{"compound": "SiO2", "space_group": "P3121", "system": "α-quartz type, uniaxial deformation normal to (0001), no lateral cell relaxation", "method": "r2SCAN meta-GGA", "strain energy at 1.2% tensile strain [meV/atom]": 0.6, "strain energy at 3% tensile strain [meV/atom]": 3.6, "strain energy at 6% tensile strain [meV/atom]": 14.2, "strain energy at 9% tensile strain [meV/atom]": 31.2, "strain energy at 12% tensile strain [meV/atom]": 57.0, "strain energy at 13.5% tensile strain [meV/atom]": 75.4}
{"compound": "monoclinic HfO2", "space_group": "P21/c", "system": "S-for-O substitution, O site surrounded by 3 Hf atoms averaging 2.08 Å away, m_tot(q = +6) = 0 μB, m_tot(q = +5) = 1 μB, q = +5 not in its ground-state configuration", "method": "HISS", "remark": "it has rearranged away from the named sites; the same atoms are lower as another defect; one charge is never the lowest (negative U); an unsure charge correction; the carrier changes its orbital on the way; such barriers missed their lab check, and real ones can be far lower", "ΔE_b for e⁻ capture (Marcus), initial charge state +6 [eV]": 0.05}
{"compound": "zinc-blende InAs", "space_group": "F-43m", "system": "Sn on In's site", "method": "HSE06 hybrid DFT", "remark": "this method missed its lab check", "most positive stable charge state [e]": 1, "lowest thermodynamically stable charge state [e]": 0.00}
{"compound": "monoclinic polymorph of Hf0.5Zr0.5O2 (space group P21/c)", "system": "epitaxial constraint: polar phase (111), biaxial strain +3%, orientation of lowest energy for this phase, 1 SQS, Hf16Zr16O64", "method": "DFT-LDA", "remark": "not checked against measurements", "orientationally averaged static dielectric constant, clamped cell": 19.8, "ε_⊥ at constant strain (long axis ≈55°, twofold axis ≈55° to the film normal, normal within the obtuse monoclinic angle)": 20.0, "mean high-frequency relative permittivity": 5.28, "minimum principal static dielectric constant (clamped, constant strain)": 16.2, "ε_2^S (static, ε_1^S ≤ ε_2^S ≤ ε_3^S, principal values)": 20.9, "largest principal static dielectric constant at fixed strain": 22.5}
{"compound": "Mo2N", "space_group": "I41/amd", "system": "isolated [110] nanowire with a diameter of 0.55 nm, made, 12 atoms per unit cell, composition Mo8N4", "method": "r2SCAN meta-GGA", "remark": "partly reconstructed from the ideal cut; magnetic here, unlike the bulk, perhaps spuriously; functionals differ widely on its moments; its moments gain little, and may vanish with more k-points", "highest atom-resolved magnetic moment [μB]": 0.24, "algebraically smallest magnetic moment on any atom (largest moment defined as positive) [μB]": -0.23, "net total of the atom-resolved magnetic moments (12-atom cell) [μB]": 0.04}
{"compound": "B in place of one Mo atom 0.1 Å below the Mo/Si-terminated tetragonal MoSi2(110) surface", "system": "B relaxes off the site", "method": "r2SCAN+rVV10 on rescaled rev-vdW-DF2 geometries", "remark": "the same calculation in rev-vdW-DF2 missed its lab check on pure metals; reference state: metastable, as the impurity lies lower away from the site", "segregation energy E_seg with respect to the same type of site at a depth of 4.6 Å (negative if this site is favoured) [eV]": -3.09}
{"compound": "gaseous Te(CF3)2", "system": "name: bis(trifluoromethyl)tellurium", "method": "binary-encounter-Bethe (BEB) theory on Hartree-Fock orbitals with an ωB97M-V threshold", "remark": "not checked against measurements", "total cross section for ionization by electron impact at 70 eV [Å²]": 11.4, "total cross section for ionization by electron impact at 100 eV [Å²]": 12.0, "total cross section for ionization by electron impact at 200 eV [Å²]": 10.7, "total cross section for ionization by electron impact at 500 eV [Å²]": 6.96, "total cross section for ionization by electron impact at 1000 eV [Å²]": 4.42}
{"compound": "amorphous InZnO_x (In/Zn = 1/2)", "system": "Zn atom (bonded to 4 O at 1.94 to 2.03 Å) (the higher in coupling of 2 such), pristine, quenched model 2", "method": "LAK on r2SCAN geometries", "remark": "such values missed their lab check; a learned potential made the glass", "zinc-67 quadrupolar coupling C_Q [MHz]": 12.0}